Computed values

initially bare Ir(111), after adsorbing 7.9 O per nm², 0.76 nm² cell | r2SCAN+rVV10 (remark: this method missed its lab check on level shifts) | surface work function: 6.12 eV | Δφ vs. the unmodified surface: 0.47 eV